First-principles data

Crystal	System	Functional	Remark	Result
amorphous InGaZnO4 (a-InGaZnO4)	O atom (bonded to 2 In and 1 Zn at 2.01 to 2.06 Å), sample 7, generated by quenching, no defect introduced	r2SCAN	such values missed their lab check; a learned potential made the glass	¹⁷O quadrupole coupling constant (C_Q) 3.16 MHz; asymmetry parameter η of the electric field gradient tensor 0.18
non-crystalline Al3O3N	reaction Al-O + H2O → Al-OH + H-O of one molecule with one Al-O bond, at one 1.77 Å bond picked for a low product, with the attacked Al bonded to 3 O and 1 N, and the leaving O to 3 Al at angles of 92° and 134° to the bond	r2SCAN+rVV10	this method missed its lab check on reaction energies; a learned potential made the glass; other bonds change too; the search is unsure in glasses with a metal; the molecule splits at another bond first	reaction energy relative to the gas-phase molecule and the pristine glass (negative = exothermic) -1.03 eV